## one added water molecule (whole or as two hydroxyls) in amorphous InGaZnO4 of low density (4.75 g/cm³), mean over sites beside voids
HSE06 (relaxed in HSE06) results
remark: a learned potential made the glass; not checked against measurements, and a related check on crystals missed
energy of the dissociated state (two OH groups) relative to the molecular state: -0.47 eV